DFT results

Within hybrid DFT (HSE06), Ti2BN (Cmcm) is found to have a DOS within ~0.2 eV of EF of 0.227 states/eV per atom.